Computed values

At the r2SCAN meta-GGA level, Y2Ga3 (Cmcm) shows a shear modulus of 57 GPa and a modulus of elasticity in tension of 136 GPa.
At the r2SCAN meta-GGA level, 3R delafossite YCuO2 shows a shear modulus of 37 GPa and a modulus of elasticity in tension of 101 GPa.
At the r²SCAN+rVV10 level, orthorhombic nickel palladium telluride NiPdTe (Pnma) shows a shear modulus of 44 GPa and a modulus of elasticity in tension of 119 GPa.
According to DFT (PBEsol), tetragonal Ti-Ni-Ga compound TiNi6Ga (P4/mmm) has a shear modulus of 93 GPa and a modulus of elasticity in tension of 244 GPa.
According to r2SCAN meta-GGA, trigonal copper manganese oxide CuMn2O6 (P-31m) has a shear modulus of 79 GPa and a modulus of elasticity in tension of 208 GPa.
According to r2SCAN meta-GGA, Cu3GeS4 (I-42m) has a shear modulus of 34 GPa and a modulus of elasticity in tension of 90 GPa.
According to r2SCAN meta-GGA, Hf2ZrN4 (Pnma) has a shear modulus of 121 GPa and a modulus of elasticity in tension of 302 GPa.
At the r2SCAN meta-GGA level, rhombohedral bismuth mercury oxide BiHgO3 (R3) shows a shear modulus of 16 GPa and a modulus of elasticity in tension of 46 GPa.